DFT results

r²SCAN + Landauer transport predicts that the Σ19 (331)[1-10] symmetric tilt grain boundary in fluorite NiSi2 (remark: this method missed its lab check on pure metals' clean boundaries) has a resistance-area product of 1.99 fΩ m², a ⟨R⟩, average electron reflection probability of 52.5 % and a conductance per area from the Landauer formula of 0.2633 ×10¹⁵ S/m². PBEsol + Landauer transport predicts that the (1 -1 3)//(-2 -3 4) asymmetric boundary (41°) in MnP-structured RhSi (remark: the same calculation in r2SCAN missed its lab check on pure metals' clean boundaries; may not be converged) has a resistance-area product of 4.23 fΩ m², an electron reflection coefficient R (mean), (1 -1 3) side incidence of 56.6 %, an electron reflection coefficient R (mean), (-2 -3 4) side incidence of 61.7 % and a conductance per area from the Landauer formula of 0.1399 ×10¹⁵ S/m². r²SCAN + Landauer transport gives the (10-17)[1-210] symmetric tilt grain boundary in hcp Ru (remark: this method missed its lab check; may not be converged) a resistance-area product of 0.687 fΩ m², a ⟨R⟩, average electron reflection probability of 54.3 % and a conductance per area from the Landauer formula of 0.7902 ×10¹⁵ S/m². LAK + Landauer transport predicts that the Σ83 (735)[11-2] symmetric tilt grain boundary in fcc Rh (remark: the same calculation in r2SCAN missed its lab check) has a resistance-area product of 0.462 fΩ m², a ⟨R⟩, average electron reflection probability of 51.5 % and a conductance per area from the Landauer formula of 1.116 ×10¹⁵ S/m². LAK + Landauer transport gives the bcc-Mo(110)/NiAl(110) (CsCl structure) heterointerface (layers listed bottom to top, 15:9 commensurate supercell, up to 1.3% strain, close-packed directions misaligned by 23° between successive crystals) (remark: the same calculation in r2SCAN missed its lab check on sharp joins of pure metals; an idealized interface) a resistance-area product of 1.41 fΩ m², a ⟨R⟩ for electrons impinging from the bottom Mo lead of 61.6 %, a R̄ (incident from the upper NiAl) of 58.3 % and a conductance per area from the Landauer formula of 0.4259 ×10¹⁵ S/m². r²SCAN + Landauer transport predicts that the fcc Cu(111) / 7.5 S atoms per nm² / fcc Cu(111) junction (listed from the bottom up, close-packed rows parallel, the two leads twinned) (remark: this method missed its lab check on sharp joins of pure metals; an idealized interface; a lower structure may exist) has a resistance-area product of 0.894 fΩ m², a ⟨R⟩, average electron reflection probability of 49.9 % and a conductance per area from the Landauer formula of 0.5585 ×10¹⁵ S/m². PBEsol + Landauer transport gives the bcc-W(110)/C40-NbSi<sub>2</sub>(0001) heterointerface (layers listed bottom to top, 11:4 commensurate supercell, up to 2.1% strain, close-packed directions misaligned by 11° between successive crystals) (remark: the same calculation in r2SCAN missed its lab check on sharp joins of pure metals; an idealized interface) a resistance-area product of 2.68 fΩ m², a ⟨R⟩ for electrons impinging from the bottom W lead of 75.2 %, a R̄ (incident from the upper NbSi<sub>2</sub>) of 40.3 % and a conductance per area from the Landauer formula of 0.2156 ×10¹⁵ S/m². r²SCAN + Landauer transport gives the CsCl-type NiAl(110) / about 10 Å of melt-quenched W2C / CsCl-type NiAl(110) junction (the lowest in energy of 3 small samples, listed from the bottom up, close-packed rows parallel) (remark: this method missed its lab check on sharp joins of pure metals; a learned potential made the glass; the film is partly ordered) a resistance-area product of 2.88 fΩ m², a ⟨R⟩, average electron reflection probability of 74.8 % and a conductance per area from the Landauer formula of 0.2601 ×10¹⁵ S/m². r²SCAN + Landauer transport predicts that the hcp Ru(0001) / fcc Al(111) junction (listed from the bottom up, strained by up to 2.2%, close-packed rows parallel) (remark: this method missed its lab check; an idealized interface) has a resistance-area product of 1.15 fΩ m², a ⟨R⟩ for electrons impinging from the bottom Ru lead of 66.6 %, an average probability that an electron coming from the upper Al is reflected of 61.6 % and a conductance per area from the Landauer formula of 0.5558 ×10¹⁵ S/m². LAK + Landauer transport gives the Σ5 (790)/(11 -3 0)[001] asymmetric tilt grain boundary in bcc Ta (remark: the same calculation in r2SCAN missed its lab check) a resistance-area product of 0.884 fΩ m², an electron reflection coefficient R (mean), (790) side incidence of 58.9 %, an electron reflection coefficient R (mean), (11 -3 0) side incidence of 60.1 % and a conductance per area from the Landauer formula of 0.6731 ×10¹⁵ S/m². PBEsol with spin–orbit coupling + Landauer transport predicts that the antiphase boundary on (0 1 1) with displacement vector 1/2[1 0 0] in fluorite AuAl2 (remark: the same calculation in r2SCAN missed its lab check on pure metals' clean boundaries) has a resistance-area product of 0.694 fΩ m², a ⟨R⟩, average electron reflection probability of 31.5 % and a conductance per area from the Landauer formula of 0.4544 ×10¹⁵ S/m². r²SCAN + Landauer transport gives the interface between bcc Ta(110) and hcp Ru(0001) (mean of 3 small samples, listed from the bottom up, matched at 9:11 surface cells, strained by up to 0.1%, each crystal's close-packed rows turned from the last one's by 5°, with about 50% of the atoms exchanged at random between the two interfacial planes) (remark: this method missed its lab check on sharp joins of pure metals; the mixing is imposed, and needn't be stable; may not be converged) a resistance-area product of 1.02 fΩ m². PBEsol + Landauer transport gives the asymmetric Σ27 35.4° (1 -4 1)/(-11 -4 5) GB in CsCl-type NiAl with Ni on Al sites (lowest-energy candidate structure, antisites per unit area: 3.83 nm⁻²) (remark: the same calculation in r2SCAN missed its lab check on pure metals' clean boundaries) a resistance-area product of 0.805 fΩ m², an electron reflection coefficient R (mean), (1 -4 1) side incidence of 44.4 %, an electron reflection coefficient R (mean), (-11 -4 5) side incidence of 45.8 % and a conductance per area from the Landauer formula of 0.5599 ×10¹⁵ S/m². r²SCAN + Landauer transport predicts that the W(110)/Cu(111) (bcc/fcc) contact with an interlayer of 7 N atoms per nm² (layers listed bottom to top, 14:18 commensurate supercell, up to 1.3% strain, close-packed directions misaligned by 6° between successive crystals) (remark: this method missed its lab check on sharp joins of pure metals; an idealized interface; a lower structure may exist) has a resistance-area product of 1.70 fΩ m², a ⟨R⟩ for electrons impinging from the bottom W lead of 55.1 %, an average probability that an electron coming from the upper Cu is reflected of 67.6 % and a conductance per area from the Landauer formula of 0.3616 ×10¹⁵ S/m². LAK + Landauer transport gives the asymmetric 41.0° grain boundary (1 -11 7)/(3 -3 1) (Σ57) in bcc Mo (remark: the same calculation in r2SCAN missed its lab check; a form of nearly equal energy has another resistance) a resistance-area product of 1.05 fΩ m², an electron reflection coefficient R (mean), (1 -11 7) side incidence of 54.9 %, an electron reflection coefficient R (mean), (3 -3 1) side incidence of 54.4 % and a conductance per area from the Landauer formula of 0.5187 ×10¹⁵ S/m². r²SCAN + Landauer transport predicts that the Al-terminated θ-CuAl2(110) / 6 atomic planes of rock-salt TiN(001) / Al-terminated θ-CuAl2(110) junction (listed from the bottom up, matched at 5:12:5 surface cells, strained by up to 2.8%, each crystal's close-packed rows turned from the last one's by 16° then 16°) (remark: this method missed its lab check on sharp joins of pure metals; an idealized interface; may not be converged; a lower structure may exist) has a resistance-area product of 3.40 fΩ m², a ⟨R⟩, average electron reflection probability of 75.2 % and a conductance per area from the Landauer formula of 0.2212 ×10¹⁵ S/m². r²SCAN + Landauer transport predicts that the bcc Mo(110) / 4 atomic planes of hcp Ti(0001) / bcc W(110) junction (layers bottom-up, 15:14:15 surface cells, max. strain 1.2%, close-packed directions parallel) (remark: this method missed its lab check on sharp joins of pure metals; an idealized interface) has a resistance-area product of 3.47 fΩ m², a ⟨R⟩ for electrons impinging from the bottom Mo lead of 80.7 %, an average probability that an electron coming from the upper W is reflected of 72.9 % and a conductance per area from the Landauer formula of 0.2215 ×10¹⁵ S/m². PBEsol + Landauer transport predicts that the Σ49 (9-14)[11-2] symmetric tilt grain boundary in fcc Ir (remark: the same calculation in r2SCAN missed its lab check) has a resistance-area product of 0.613 fΩ m², a ⟨R⟩, average electron reflection probability of 55.8 % and a conductance per area from the Landauer formula of 0.9101 ×10¹⁵ S/m². PBEsol + Landauer transport predicts that the hcp Ru(0001) / 7.2 C atoms per nm² / CsCl-type RuAl(110) junction (bottom-up layer order, 15:8 surface-cell ratio, up to 2% applied strain, close-packed rows parallel) (remark: the same calculation in r2SCAN missed its lab check on sharp joins of pure metals; an idealized interface) has a resistance-area product of 1.64 fΩ m², a ⟨R⟩ for electrons impinging from the bottom Ru lead of 73.8 %, a R̄ (incident from the upper RuAl) of 68.2 % and a conductance per area from the Landauer formula of 0.4331 ×10¹⁵ S/m². r²SCAN + Landauer transport gives the W-W contact between bcc (110) faces with interfacial H at 12.3 at/nm² (bottom-to-top order, close-packed directions parallel) (remark: this method missed its lab check on sharp joins of pure metals; an idealized interface; a lower structure may exist) a resistance-area product of 0.471 fΩ m², a ⟨R⟩, average electron reflection probability of 27.4 % and a conductance per area from the Landauer formula of 0.5822 ×10¹⁵ S/m². PBEsol with spin–orbit coupling + Landauer transport predicts that the bcc Ta(110) / C11b MoSi2(110) junction (layers listed bottom to top, 7:3 commensurate supercell, up to 1.6% strain, close-packed directions misaligned by 6° between successive crystals) (remark: the same calculation in r2SCAN missed its lab check on sharp joins of pure metals; an idealized interface; sensitive to the cell, as the crystal has few channels) has a resistance-area product of 7.79 fΩ m², a ⟨R⟩ for electrons impinging from the bottom Ta lead of 95.4 %, a R̄ (incident from the upper MoSi<sub>2</sub>) of 31.4 % and a conductance per area from the Landauer formula of 0.08128 ×10¹⁵ S/m². PBEsol + Landauer transport gives the asymmetric 35.4° grain boundary (1 -4 1)/(-11 -4 5) (Σ27) in fcc Au (remark: the same calculation in r2SCAN missed its lab check; a form of nearly equal energy has another resistance) a resistance-area product of 0.238 fΩ m², an electron reflection coefficient R (mean), (1 -4 1) side incidence of 17.4 %, an electron reflection coefficient R (mean), (-11 -4 5) side incidence of 17.1 % and a conductance per area from the Landauer formula of 0.7252 ×10¹⁵ S/m². LAK + Landauer transport gives the C11b MoSi2(110) / 7 atomic planes of Ta-terminated rock-salt TaN(111) / C11b MoSi2(110) junction (listed from the bottom up, matched at 3:7:3 surface cells, strained by up to 3.3%, each crystal's close-packed rows turned from the last one's by 19° then 19°) (remark: the same calculation in r2SCAN missed its lab check on sharp joins of pure metals; an idealized interface; sensitive to the cell, as the crystal has few channels; a lower structure may exist) a resistance-area product of 14.6 fΩ m², a ⟨R⟩, average electron reflection probability of 61.0 % and a conductance per area from the Landauer formula of 0.04175 ×10¹⁵ S/m². PBEsol + Landauer transport predicts that the Σ27 (115)[1-10] symmetric tilt grain boundary in rock-salt HfN (remark: the same calculation in r2SCAN missed its lab check on pure metals' clean boundaries) has a resistance-area product of 2.12 fΩ m², a ⟨R⟩, average electron reflection probability of 70.0 % and a conductance per area from the Landauer formula of 0.3309 ×10¹⁵ S/m². LAK + Landauer transport gives the Σ59 (553)[1-10] symmetric tilt grain boundary in rock-salt TiC (remark: the same calculation in r2SCAN missed its lab check on pure metals' clean boundaries) a resistance-area product of 14.6 fΩ m², a ⟨R⟩, average electron reflection probability of 83.0 % and a conductance per area from the Landauer formula of 0.05683 ×10¹⁵ S/m². LAK + Landauer transport predicts that the Si-terminated fluorite NiSi2(111) / one sheet of graphene / Si-terminated fluorite NiSi2(111) junction (listed from the bottom up, matched at 3:7:3 surface cells, strained by up to 0.7%, each crystal's close-packed rows turned from the last one's by 11° then 11°, the two leads aligned, taking the sheet's zigzag rows) (remark: the same calculation in r2SCAN missed its lab check on sharp joins of pure metals; an idealized interface; tunneling, so only an order of magnitude) has a resistance-area product of 298 fΩ m², a ⟨R⟩, average electron reflection probability of 99.4 % and a conductance per area from the Landauer formula of 0.003333 ×10¹⁵ S/m². r²SCAN + Landauer transport gives an Ru(0001)/a-TaN/Ru(0001) sandwich with a roughly 10 Å melt-quenched TaN layer between hcp Ru electrodes (ground state among 3 small samples only, first-named layer at the bottom, close-packed rows parallel across the stack) (remark: this method missed its lab check on sharp joins of pure metals; a learned potential made the glass) a resistance-area product of 4.86 fΩ m², a ⟨R⟩, average electron reflection probability of 89.2 % and a conductance per area from the Landauer formula of 0.1834 ×10¹⁵ S/m². LAK + Landauer transport predicts that the fcc Cu(111) / Nb-terminated A15 Nb3Al(001) junction (layers listed bottom to top, 15:3 commensurate supercell, up to 1.7% strain, close-packed directions misaligned by 16° between successive crystals) (remark: the same calculation in r2SCAN missed its lab check on sharp joins of pure metals; an idealized interface; may not be converged) has a resistance-area product of 1.30 fΩ m², a ⟨R⟩ for electrons impinging from the bottom Cu lead of 61.5 %, a R̄ (incident from the upper Nb<sub>3</sub>Al) of 50.1 % and a conductance per area from the Landauer formula of 0.4292 ×10¹⁵ S/m². LAK + Landauer transport gives the junction with 2 monolayers of bcc Ta(110) between two fcc Ir(111) electrodes (stacking sequence from the bottom, 6:5:6 surface-cell match, coherency strain at most 0.9%, relative azimuthal rotation of close-packed rows between neighbours 19° then 19°, twin relationship between the leads) (remark: the same calculation in r2SCAN missed its lab check on sharp joins of pure metals; an idealized interface) a resistance-area product of 1.50 fΩ m², a ⟨R⟩, average electron reflection probability of 73.6 % and a conductance per area from the Landauer formula of 0.4909 ×10¹⁵ S/m². PBEsol with spin–orbit coupling + Landauer transport predicts that the a fault with a vector of about [0.34 -0.32 0.29], which began as the antiphase boundary on (1 2 1) with displacement vector 1/2[1 -1 1] in CsCl-type IrAl (remark: the same calculation in r2SCAN missed its lab check on pure metals' clean boundaries; it slid to another displacement vector as it relaxed) has a resistance-area product of 6.99 fΩ m², a ⟨R⟩, average electron reflection probability of 68.2 % and a conductance per area from the Landauer formula of 0.09762 ×10¹⁵ S/m². LAK + Landauer transport predicts that the Rh (fcc)/VSi<sub>2</sub> (C40) interface in the (111)/(0001) orientation (bottom-up layer order, 3:1 surface-cell ratio, up to 1.4% applied strain, close-packed rows parallel) (remark: the same calculation in r2SCAN missed its lab check on sharp joins of pure metals; an idealized interface) has a resistance-area product of 2.16 fΩ m², a ⟨R⟩ for electrons impinging from the bottom Rh lead of 88.3 %, a R̄ (incident from the upper VSi<sub>2</sub>) of 26.7 % and a conductance per area from the Landauer formula of 0.2663 ×10¹⁵ S/m². r²SCAN + Landauer transport gives Al substituting for Sc at the asymmetric 35.4° grain boundary (1 -4 1)/(-11 -4 5) (Σ27) in L12 Al3Sc (lowest-energy candidate structure, antisites per unit area: 1.88 nm⁻²) (remark: this method missed its lab check on pure metals' clean boundaries) a resistance-area product of 1.70 fΩ m², an electron reflection coefficient R (mean), (1 -4 1) side incidence of 49.9 %, an electron reflection coefficient R (mean), (-11 -4 5) side incidence of 48.7 % and a conductance per area from the Landauer formula of 0.2894 ×10¹⁵ S/m².